Computed values

ruthenium monosilicide (#71) by DFT-HSE06 -> softest optical mode frequency at q = 0 (negative if unstable) 192.3 cm^-1
TiAg2Au (#139) by DFT-HSE06 (remark: doubtful: it relaxed to a cell whose proportions differ from the given one's by over 8%) -> V/N 18 Å^3/atom
CdMg4O5 (I-4m2), +6.75% shear strain between [001] and [100] by DD-r2SCANH -> calculated energy gap 4.8 eV
Sc6Ga2C (#225), in the unit cell of Sc6Ga2O by DFT (LDA) (remark: doubtful: the average over energy may be far from the value at the Fermi level itself, and can even change the other way) -> density of states N(E) averaged over approximately E_F ± 0.2 eV 0.695 states/eV per atom
PbMnBr2I2 (#12), in the unit cell of PbCdBr2I2 by rVV10 -> net spin moment 0.8 μB per atom
Ba2Au3Ga (#25) by BLYP -> ΔH_f -0.8 eV per atom
Ag2CuAl3 (#164) by DFT-PBEsol -> density of states N(E) averaged over approximately E_F ± 0.2 eV 0.369 states/eV per atom, free-carrier plasma energy averaged over all directions 7.060 eV, Drude plasma frequency for light polarized in the basal plane 7.161 eV, Drude plasma energy ħω_p along the c axis 6.852 eV, orientationally averaged ρλ figure of merit 9.296 10⁻¹⁶ Ω m², basal-plane ρλ 9.049 10⁻¹⁶ Ω m²
stannite-type MgCu2SnS4 by MACE-MPA-0 (machine-learned potential) -> ΔH_f -0.6 eV per atom